We ran r²SCAN on monoclinic Li2ThSr2S5 (#12) (remark: without LO-TO splitting) and found that its maximum zone-center phonon frequency (no LO-TO splitting) is 399 cm^-1.
We ran r²SCAN on tetragonal Sr2GeO4 (strontium orthogermanate) (#139) (+2% biaxial strain in (001), no Poisson relaxation) (remark: without LO-TO splitting) and found that its maximum zone-center phonon frequency (no LO-TO splitting) is 565 cm^-1.
When hexagonal Pd5Sr (#191) is calculated with GGA-PBEsol (remark: without LO-TO splitting), the maximum zone-center phonon frequency (no LO-TO splitting) is 255 cm^-1.
When trigonal Bi2Pt2LaBa (#164) (cell parameters taken from BaLaNi2Bi2) is calculated with HSE (remark: without LO-TO splitting), the maximum zone-center phonon frequency (no LO-TO splitting) is 171 cm^-1.
When L12 Pt3Hf (-0.75% isotropic strain within the (001) plane) is calculated with r²SCAN (remark: without LO-TO splitting), the maximum zone-center phonon frequency (no LO-TO splitting) is 170 cm^-1.
We ran GGA-PBEsol on BaMg3O4 (Cmmm) (remark: without LO-TO splitting) and found that its maximum zone-center phonon frequency (no LO-TO splitting) is 573 cm^-1.
When LaMo2Ge2C (P4/mmm) is calculated with GGA-PBEsol (remark: without LO-TO splitting), the maximum zone-center phonon frequency (no LO-TO splitting) is 527 cm^-1.
When tetragonal Pb2ScNbO6 (lead scandium niobate) (#123) is calculated with GGA-PBEsol (remark: without LO-TO splitting), the maximum zone-center phonon frequency (no LO-TO splitting) is 747 cm^-1.
We ran GGA-PBEsol on monoclinic GaInAg2Se2Te2 (#5) (+2% isotropic strain within the (001) plane) (remark: without LO-TO splitting) and found that its maximum zone-center phonon frequency (no LO-TO splitting) is 207 cm^-1.
We ran GGA-PBEsol on monoclinic Ni2FeTe4 (#12) (remark: without LO-TO splitting) and found that its maximum zone-center phonon frequency (no LO-TO splitting) is 213 cm^-1.
When cubic Al2Mg6N (#225) (cell parameters taken from Mg6In2N) is calculated with r²SCAN (remark: without LO-TO splitting), the maximum zone-center phonon frequency (no LO-TO splitting) is 443 cm^-1.
We ran AM05 on cubic CuCa (#221) (remark: without LO-TO splitting) and found that its maximum zone-center phonon frequency (no LO-TO splitting) is 166 cm^-1.
We ran HSE on tetragonal ZnCa2Sr (#123) (remark: without LO-TO splitting) and found that its maximum zone-center phonon frequency (no LO-TO splitting) is 147 cm^-1.
We ran GGA-PBEsol on monoclinic ZrLiNaSe3 (#12) (+1.6% biaxial strain in (001), no Poisson relaxation) (remark: without LO-TO splitting) and found that its maximum zone-center phonon frequency (no LO-TO splitting) is 269 cm^-1.
When BeCu2I4 (I-42m) is calculated with LDA (remark: without LO-TO splitting), the maximum zone-center phonon frequency (no LO-TO splitting) is 443 cm^-1.
We ran r²SCAN on trigonal AlGa3N3P (#156) (remark: without LO-TO splitting) and found that its maximum zone-center phonon frequency (no LO-TO splitting) is 732 cm^-1.
We ran GGA-PBEsol on tetragonal TiLaNaO4 (#129) (remark: without LO-TO splitting) and found that its maximum zone-center phonon frequency (no LO-TO splitting) is 893 cm^-1.
When hexagonal TiN (titanium mononitride) (#187) is calculated with PET-OMat-S (machine-learned potential) (remark: without LO-TO splitting), the maximum zone-center phonon frequency (no LO-TO splitting) is 524 cm^-1.
We ran PBEsol+D3(BJ)-ATM on orthorhombic Be3CdS3Se (#25) (remark: without LO-TO splitting) and found that its maximum zone-center phonon frequency (no LO-TO splitting) is 626 cm^-1.
When cubic TaCrSrBaO6 (#216) (pressure: 6 GPa) is calculated with HSE12 (remark: not the ground state; without LO-TO splitting), the maximum zone-center phonon frequency (no LO-TO splitting) is 897 cm^-1.
When monoclinic Bi5Y3O4 (#5) is calculated with r²SCAN (remark: without LO-TO splitting), the maximum zone-center phonon frequency (no LO-TO splitting) is 684 cm^-1.
When PbGe2 (P-3m1) is calculated with GGA-PBEsol (remark: without LO-TO splitting), the maximum zone-center phonon frequency (no LO-TO splitting) is 242 cm^-1.
We ran HSE on HfPtPdCu (I-4m2) (+2.4% biaxial strain in the (001) plane) (remark: without LO-TO splitting) and found that its maximum zone-center phonon frequency (no LO-TO splitting) is 170 cm^-1.
When rhombohedral Al8PAs3Sb4 (#160) is calculated with PET-MAD-S 1.6 (machine-learned potential) (remark: without LO-TO splitting), the maximum zone-center phonon frequency (no LO-TO splitting) is 435 cm^-1.